Calculated properties

ωB97M-V//ωB97X-D3(BJ) gives gaseous SiH3(nPr) (name: propylsilane) (remark: not checked against measurements) a VIE of 10.68 eV and an adiabatic IP of 9.63 eV.
r2SCAN meta-GGA predicts that the recoil ejection of GeH from the surface of H-Ge(111) with one Ge-H bond on each topmost Ge atom (kick along the outward normal to the group GeH as a whole, which has 3 Ge-Ge bonds to the surface and whose Ge lies 1.55 Å below the highest atom, 1.25 nm² cell at 0 K) (remark: this method missed its lab check on differences between elements' cohesive energies) has an E_removal (neutral GeH to infinite separation, unrelaxed) of 5.63 eV.
LDA on r²SCAN+rVV10 geometries gives a t-ZrO2 (001) slab in vacuum (P42/nmc, 6 cation layers) (indexed on a 3.6 × 3.6 × 5.2 Å cell, with 3 H2O taken up on each face per 26 Å² cell) (remark: not checked against measurements; the film left that phase as it relaxed, and what it became depends on the search; some molecules are loosely bound and turn easily; sensitive to the arrangement of H) an abs(E_vac(top face) − E_vac(bottom face)) of 0.21 eV.
a collision-limit estimate on PBE0-D3(BJ) with Lindemann falloff predicts that the gas-phase reaction Al(CH3CH(CH2)CH3)2(MeCp) → Al(CH3CH(CH2)CH3)(MeCp) + CH3CH(CH2)CH3 (remark: not checked against measurements) has an upper bound on the rate constant as log10(k/s⁻¹), 300 °C, 100 Pa N2 of -5.9.
B2GP-PLYP-D3(BJ)//ωB97X-D3(BJ) predicts that the dissociative attachment process e + Mg(CF3)Cl → Cl + Mg(CF3)⁻ in the gas phase (remark: not checked against measurements) has a thermochemical onset at 0 K of 3.16 eV.
r2SCAN meta-GGA gives an O vacancy with 2 N in place of 2 O beside it near the interface of amorphous Al2O3 on amorphous InGa3Zn2O8 (0.7 Å into the amorphous Al2O3 from interface 1) (remark: one site in one model; the glass itself may hold the carrier; the same calculation in HSE06 missed its lab check) a defect level (+3/+2) above E_V of a-InGa3Zn2O8 of 0.81 eV.
PBEsol + defect scattering theory gives interstitial carbon in cubic nickel monoaluminide (space group Pm-3m) (remark: not checked against measurements; another form has nearly the same energy) a specific residual resistivity (dilute limit) of 8.51 μΩ cm per at.%.
ωB97X-D3(BJ) predicts that gaseous LaBr2(NH2) (name: amidodibromolanthanum) has a La(center)–Br(ligand) distance of 2.764 Å, a r(La-N) of 2.254 Å, a Br-La-Br bond angle of 128 ° and an angle subtended at La by Br and N of 116 °.